DFT results

1. Pt2PdCoSi4 (space group Pm): GGA-PBE mean distance from the Co site to its 10 nearest neighbours 2.566 Å